When the polar Pca2₁ phase of Hf0.5Zr0.5O2 with 12.5 cat.% Sc and compensating vacancies on 3.12% of O sites (film orientation (001), biaxial strain 0%, alloy model: one Hf14Zr14Sc4O62 SQS, domain state: single, tensor axes: 1 = long axis, 3 = P direction from the fluorite reference) is calculated with DFT-LDA (remark: not checked against measurements; the polar phase is strongly distorted), the piezoelectric constant e31 is 1.14 C/m², the piezoelectric constant e32 is -0.94 C/m², the piezoelectric constant e15 is 0.38 C/m² and the piezoelectric constant e24 is 1.09 C/m².
We ran r2SCAN+rVV10 on the polar Pca2₁ phase of HfO2 with 18.8 cat.% Er and compensating vacancies on 4.69% of O sites (zero external stress, one Hf26Er6O61 SQS supercell, one domain, index 1 for the long axis and 3 for the polar axis, pointing along P relative to fluorite) (remark: not checked against measurements; the polar phase is strongly distorted) and found that its piezoelectric constant e31 is 0.97 C/m², its piezoelectric constant e32 is 0.06 C/m², its piezoelectric constant e15 is 0.35 C/m² and its piezoelectric constant e24 is 0.70 C/m².
We ran r2SCAN meta-GGA on the polar Pca2₁ phase of HfO2 with 3.12 cat.% Sr and compensating vacancies on 1.56% of O sites (film orientation (111), biaxial strain +3%, alloy model: one Hf31SrO63 SQS, domain state: single, tensor axes: 1 = long axis, 3 = P direction from the fluorite reference) (remark: not checked against measurements) and found that its piezoelectric constant e31 is -5.84 C/m², its piezoelectric constant e32 is -3.08 C/m², its piezoelectric constant e15 is -0.89 C/m² and its piezoelectric constant e24 is 0.28 C/m².
We ran DFT-LDA on wurtzite GaN alloyed with B at 20.8% of the cation sites (fully relaxed, single Ga38B10N48 SQS, single domain) (remark: not checked against measurements) and found that its piezoelectric constant e31 is -0.44 C/m², its piezoelectric constant e15 is -0.30 C/m² and its piezoelectric constant e31,f of a clamped film is -0.23 C/m².
We ran DFT (PBEsol) on Pca21-phase ZrO2 in which Si fills adjacent cation planes normal to a in turn, on 12.5% of the cation sites (0 GPa, relaxed Zr28Si4O64 supercell, single domain, 1-axis on the long axis, 3-axis on the polarization vector as defined from cubic fluorite) (remark: not checked against measurements) and found that its piezoelectric constant e31 is -0.49 C/m², its piezoelectric constant e32 is -1.56 C/m², its piezoelectric constant e15 is -0.03 C/m² and its piezoelectric constant e24 is 1.01 C/m².
We ran r2SCAN meta-GGA on the polar Pca2₁ phase of Hf0.5Zr0.5O2 with 3.12 cat.% Ba and compensating vacancies on 1.56% of O sites (film orientation (111), biaxial strain +3%, alloy model: one Zr16Hf15BaO63 SQS, domain state: single, tensor axes: 1 = long axis, 3 = P direction from the fluorite reference) (remark: not checked against measurements) and found that its piezoelectric constant e31 is -5.70 C/m², its piezoelectric constant e32 is -3.22 C/m², its piezoelectric constant e15 is -0.78 C/m² and its piezoelectric constant e24 is 0.39 C/m².
When the polar Pca2₁ phase of ZrO2 with 3.12 cat.% Sr and compensating vacancies on 1.56% of O sites (film orientation (001), biaxial strain -2%, alloy model: one Zr31SrO63 SQS, domain state: single, tensor axes: 1 = long axis, 3 = P direction from the fluorite reference) is calculated with DFT (PBEsol) (remark: not checked against measurements), the piezoelectric constant e31 is -0.65 C/m², the piezoelectric constant e32 is -1.98 C/m², the piezoelectric constant e15 is -0.05 C/m² and the piezoelectric constant e24 is 0.80 C/m².